DFT results

When a Ta atom (bonded to 5 Br) of gaseous tantalum pentabromide (TaBr5) (molecule in vacuo) is calculated with r²SCAN+rVV10, the shortest bond length Ta-Br is 2.42 Å and the longest bond length Ta-Br is 2.48 Å.